Computed values

## WS2, two-dimensional structure, parallel-stacked bilayer, S on top of S
PBE+D3(BJ) results
IP: 5.51 eV

## MoTe2, sheet, two layers, turned 180°, Te over Te
DFT-PBEsol results
IP: 4.03 eV

## GaSe, two-dimensional structure, bilayer, one layer rotated by 180°, Se directly above Ga
r²SCAN+D3(BJ) results
IP: 5.71 eV

## PtSe2, two-dimensional structure, parallel-stacked bilayer, Se on top of Se
r²SCAN+rVV10 results
IP: 5.77 eV

## Sb2SeTe2, sheet, two layers, turned 180°, Se over a deeper Te
PBE+D3(BJ) results
remark: doubtful
IP: 4.39 eV

## TlGaSeTe, two-dimensional structure
r²SCAN+D3(BJ) results
remark: doubtful
IP: 4.75 eV

## GeC, two-dimensional structure, parallel-stacked bilayer, C on top of C
revTPSS results
IP: 4.71 eV

## VPO3, two-dimensional structure, untwisted bilayer, O over a subsurface O site of the other layer
r²SCAN+rVV10 results
remark: doubtful: the cells may be in different spin or electronic states, so their differences needn't come from the stated change
IP: 5.06 eV

## InS, sheet, two layers, turned 180°, S over a hollow
r²SCAN+D3(BJ) results
IP: 6.34 eV

## MoSTe, two-dimensional structure, bilayer, parallel stacking, S above a hollow site
DFT (LDA) results
remark: doubtful
IP: 3.57 eV

## GeBiSbTe4, sheet
DFT (LDA) results
remark: doubtful
IP: 5.43 eV

## MoS2, sheet, two layers, parallel, S over S
DFT (LDA) results
IP: 5.74 eV